Simulation summary

MgPbP2 in I-42d was studied in PET-OMat-S+D3(BJ) (machine-learned potential), where its G_H equals 19.42 GPa, its Hill Young's modulus E_H equals 51.83 GPa, its elastic modulus C11 equals 65.53 GPa, its elastic modulus C12 equals 45.10 GPa, its elastic modulus C13 equals 44.52 GPa and its elastic modulus C33 equals 69.24 GPa.

Pd₅S₂ in C2/c, no. 15 was studied in PET-OMAD-S (machine-learned potential), where its G_H equals 31.96 GPa, its Hill Young's modulus E_H equals 89.55 GPa, its ν_VRH equals 0.401, its longitudinal acoustic velocity (polycrystalline average) equals 4.474 km s⁻¹, its polycrystalline shear wave velocity equals 1.821 km s⁻¹ and its Debye temperature from elastic constants equals 250.7 K.

Within PET-OMat-S (machine-learned potential), Ni₁₅Sn₄Sb in P4/mmm, no. 123 is found to have a G_H of 74.09 GPa, a Hill Young's modulus E_H of 193.2 GPa, an elastic modulus C11 of 238.3 GPa, an elastic modulus C12 of 126.9 GPa, an elastic modulus C13 of 126.8 GPa and an elastic modulus C33 of 237.7 GPa.

MnFe2CuTe4 in P-42m was studied in MACE-MPA-0 (machine-learned potential) (remark: not the ground state; doubtful: it relaxed to a cell whose proportions differ from the given one's by over 8%), where its G_H equals 14.94 GPa, its Hill Young's modulus E_H equals 34.59 GPa, its largest normal-mode wavenumber at the simulation cell's Brillouin-zone center equals 221.3 cm⁻¹, its E_mix (ref. MnCu₃Te₄ and MnFe₃Te₄, both P4̄3m) equals -37.09 meV atom⁻¹, its ν_VRH equals 0.158 and its longitudinal acoustic velocity (polycrystalline average) equals 2.483 km s⁻¹.